First-principles data

Crystal  Symmetry  Method  Remark  Result
cubic ZnFr3F6  #225  r²SCAN  -  electronic density of states at the Fermi level N(E_F) 0.37 per eV per atom
MgNbRh2  I4/mmm  r²SCAN  metallic, and in good metals electrons carry most of the heat  ratio of bulk to shear moduli (K/G) 2.61; longitudinal wave velocity 5.75 km s⁻¹; transverse acoustic velocity 2.90 km s⁻¹; v_m 3.25 km s⁻¹; Debye temperature 390 K; κ_L,min 1.0 W/m·K